trigonal Mg$_2$SrP$_2$O$_8$ in P$\bar{3}$, No. 147, (10$\bar{1}$1)-oriented surface, film 3.9 angstroms in thickness | DFT-HSE06 | average nearest-neighbor distance 1.686 angstrom | slab thickness between the outermost nuclei 2.171 angstrom | separation of the closest pair of atoms 1.502 angstrom
Mg2PtSn in P4/mmm, (110) surface, 8.9 Å film | vdW-DF2 (remark: doubtful) | N(E) within ~0.2 eV of E$_F$ 0.408 states/eV per atom
monoclinic GaIn$_2$Se$_3$ in C2/m, No. 12, substitutional lead impurity at the gallium site (Pb$_{\mathrm{Ga}}$), site fraction 1/6 | rVV10 | ΔE$_{sub}$ 0.8 eV
Ag2Cu3NiSn2 in Pmm2, neutral Cu-on-Sn antisite (site 1 of 2), 32-atom cell, from the pure elements | BLYP (remark: doubtful: it includes the strain energy of another functional's geometry) | ΔE$_f$ -0.7 eV
hexagonal CoTi$_6$Se$_2$ in P$\bar{6}$2m, No. 189, (10$\bar{1}$0)-oriented surface, film 5.9 angstroms in thickness | DFT-HSE06 | calculated band-gap energy 0.0 eV
monoclinic Sc$_4$In$_3$TlO$_8$ in Pm, No. 6 | DFT-PBEsol | ΔH$_f$ -2.4 eV atom⁻¹
chalcopyrite CuBSe₂ in I4̄2d, #122, Zn substitutional on B, site fraction 1/8 | PBEsol+D3 (remark: doubtful: it includes the strain energy of another functional's geometry) | ΔE$_{sub}$ -0.2 eV
MoCu3Te4 in P-43m | mBEEF | N(E) within ~0.4 eV of E$_F$ 0.690 states/eV per atom
tetragonal AlCd$_2$AgSe$_4$ in I$\bar{4}$2m, No. 121, (100)-oriented surface, film 6.0 angstroms in thickness | DFT-r2SCAN | calculated band-gap energy 1.6 eV
tetragonal ZnMo$_2$Ti$_3$ in P4/mmm, No. 123, (101)-oriented surface, film 9.0 angstroms in thickness | DFT-HSE06 | calculated band-gap energy 0.0 eV
Zr6GaBi2 in P-62m, neutral Bi vacancy, 27-atom cell | DFT-r2SCAN | average outward displacement of the defect's nearest neighbors -0.038 angstrom | maximum host-atom displacement 0.168 angstrom
tetragonal Au$_2$Ti in I4/mmm, No. 139 | PBEsol+DMFT | largest paramagnetic-state d-shell local moment at long times 0.424 Bohr magnetons | largest instantaneous d-shell magnetic moment 1.687 Bohr magnetons